Simulation summary

[HSE06] hexagonal GaN, nearest-neighbor S_N–Li_Ga pair, charge +1, spin 1, about Cs symmetry, nucleus: Ga with 4 N at 1.94 to 1.95 Å, 3.53 Å from the atom with the most spin, mean of 2 alike (remark: the sign means little, as η is near 1): quadrupole coupling eQVzz/h of ⁶⁹Ga = 2.04 MHz, field-gradient asymmetry η = 0.98